Simulation summary

At the transition-state theory with Eckart tunneling on ωB97M-V//ωB97X-D3(BJ) level, the gas-phase protolysis Ni(Me-amd)2 + N2H4 → Ni(Me-amd)(NH2NH) + HMe-amd (HMe-amd: N,N'-dimethylacetamidine, Me-amd: N,N'-dimethylacetamidinate) (remark: this method missed its lab check on rates; overstated, as the saddle lies below the reactants) shows a log10 of the ratio of reaction rate to collision rate at 100 °C in the high-pressure limit of -4.1, a log10 of the ratio of reaction rate to collision rate at 200 °C in the high-pressure limit of -3.1, a log10 of the ratio of reaction rate to collision rate at 300 °C in the high-pressure limit of -3.3 and a log10 of the ratio of reaction rate to collision rate at 400 °C in the high-pressure limit of -3.6. According to transition-state theory with Eckart tunneling on ωB97M-V//ωB97X-D3(BJ), the vapor-phase addition of CH3OH to MoO2(C5H7O2)2 to form MoO(CH3O)(C5H7O2)2(OH) (acac: acetylacetonate) (remark: not checked against measurements; part of the path wasn't followed, so the barrier may be higher; may be far slower at low pressure) has a log10 of the ratio of reaction rate to collision rate at 100 °C in the high-pressure limit of -19.0, a log10 of the ratio of reaction rate to collision rate at 200 °C in the high-pressure limit of -16.4, a log10 of the ratio of reaction rate to collision rate at 300 °C in the high-pressure limit of -14.6 and a log10 of the ratio of reaction rate to collision rate at 400 °C in the high-pressure limit of -13.3. According to transition-state theory with Eckart tunneling on ωB97M-V//ωB97X-D3(BJ), the gas-phase oxidative addition RhCp(CO) + H2S → RhHCp(SH)(CO) (remark: this method missed its lab check on rates; in ωB97M-V at 300 °C it's limited by collisions, so only an upper bound; overstated, as the saddle lies below the reactants; may be far slower at low pressure) has a log10 of the ratio of reaction rate to collision rate at 100 °C in the high-pressure limit of 0.0, a log10 of the ratio of reaction rate to collision rate at 200 °C in the high-pressure limit of 0.0, a log10 of the ratio of reaction rate to collision rate at 300 °C in the high-pressure limit of 0.0 and a log10 of the ratio of reaction rate to collision rate at 400 °C in the high-pressure limit of 0.0. According to transition-state theory with Eckart tunneling on ωB97M-V//ωB97X-D3(BJ), the gas-phase silylation Ti(CH3)Cl3 + SiHCl3 → Ti(SiCl3)(CH3)Cl2 + HCl (remark: not checked against measurements) has a log10 of the ratio of reaction rate to collision rate at 100 °C in the high-pressure limit of -33.4, a log10 of the ratio of reaction rate to collision rate at 200 °C in the high-pressure limit of -27.6, a log10 of the ratio of reaction rate to collision rate at 300 °C in the high-pressure limit of -23.8 and a log10 of the ratio of reaction rate to collision rate at 400 °C in the high-pressure limit of -21.1. At the transition-state theory with Eckart tunneling on ωB97M-V//ωB97X-D3(BJ) level, the gas-phase protolysis TiCl4 + CH3CH2OH → Ti(CH3CH2O)Cl3 + HCl (remark: this method missed its lab check on rates) shows a log10 of the ratio of reaction rate to collision rate at 100 °C in the high-pressure limit of -7.0, a log10 of the ratio of reaction rate to collision rate at 200 °C in the high-pressure limit of -6.6, a log10 of the ratio of reaction rate to collision rate at 300 °C in the high-pressure limit of -6.4 and a log10 of the ratio of reaction rate to collision rate at 400 °C in the high-pressure limit of -6.1. According to transition-state theory with Eckart tunneling on ωB97M-V//ωB97X-D3(BJ), the gas-phase reaction Nb(CH3)3Cl2 + HCOOH → Nb(HCOO)(CH3)2Cl2 + CH4 (remark: this method missed its lab check on rates) has a log10 of the ratio of reaction rate to collision rate at 100 °C in the high-pressure limit of -8.5, a log10 of the ratio of reaction rate to collision rate at 200 °C in the high-pressure limit of -8.1, a log10 of the ratio of reaction rate to collision rate at 300 °C in the high-pressure limit of -7.7 and a log10 of the ratio of reaction rate to collision rate at 400 °C in the high-pressure limit of -7.4. According to transition-state theory with Eckart tunneling on ωB97M-V//ωB97X-D3(BJ), the gas-phase protonolysis of the Cp ligand of Ir(cod)Cp by CH3OH, forming Ir(CH3O)(cod) and CpH (cod: 1,5-cyclooctadiene) (remark: this method missed its lab check on rates) has a log10 of the ratio of reaction rate to collision rate at 100 °C in the high-pressure limit of -26.1, a log10 of the ratio of reaction rate to collision rate at 200 °C in the high-pressure limit of -20.4, a log10 of the ratio of reaction rate to collision rate at 300 °C in the high-pressure limit of -17.0 and a log10 of the ratio of reaction rate to collision rate at 400 °C in the high-pressure limit of -15.1. At the transition-state theory with Eckart tunneling on ωB97M-V//ωB97X-D3(BJ) level, the bimolecular gas-phase exchange BBr3 + AlI3 → BBr2I + AlBrI2 (remark: not checked against measurements; overstated, as the saddle lies below the reactants) shows a log10 of the ratio of reaction rate to collision rate at 100 °C in the high-pressure limit of -3.7, a log10 of the ratio of reaction rate to collision rate at 200 °C in the high-pressure limit of -4.2, a log10 of the ratio of reaction rate to collision rate at 300 °C in the high-pressure limit of -4.6 and a log10 of the ratio of reaction rate to collision rate at 400 °C in the high-pressure limit of -4.8. According to transition-state theory with Eckart tunneling on ωB97M-V//ωB97X-D3(BJ), the gas-phase protolysis TaH3Cp2 + HCOOH → TaH3(HCOO)Cp + CpH (remark: this method missed its lab check on rates; part of the path wasn't followed, so the barrier may be higher) has a log10 of the ratio of reaction rate to collision rate at 100 °C in the high-pressure limit of -26.0, a log10 of the ratio of reaction rate to collision rate at 200 °C in the high-pressure limit of -21.5, a log10 of the ratio of reaction rate to collision rate at 300 °C in the high-pressure limit of -18.6 and a log10 of the ratio of reaction rate to collision rate at 400 °C in the high-pressure limit of -16.5. According to transition-state theory with Eckart tunneling on ωB97M-V//ωB97X-D3(BJ), the bimolecular gas-phase exchange AlH(C2H5)2 + SiH4 → AlH2(C2H5) + SiH3CH2CH3 (remark: not checked against measurements) has a log10 of the ratio of reaction rate to collision rate at 100 °C in the high-pressure limit of -17.8, a log10 of the ratio of reaction rate to collision rate at 200 °C in the high-pressure limit of -15.1, a log10 of the ratio of reaction rate to collision rate at 300 °C in the high-pressure limit of -13.4 and a log10 of the ratio of reaction rate to collision rate at 400 °C in the high-pressure limit of -12.1. According to transition-state theory with Eckart tunneling on ωB97M-V//ωB97X-D3(BJ), the gas-phase protolysis HfI4 + (CH3)2NNH2 → Hf(CH3N(CH3)NH)I3 + HI (remark: this method missed its lab check on rates) has a log10 of the ratio of reaction rate to collision rate at 100 °C in the high-pressure limit of -6.3, a log10 of the ratio of reaction rate to collision rate at 200 °C in the high-pressure limit of -6.2, a log10 of the ratio of reaction rate to collision rate at 300 °C in the high-pressure limit of -6.2 and a log10 of the ratio of reaction rate to collision rate at 400 °C in the high-pressure limit of -6.1.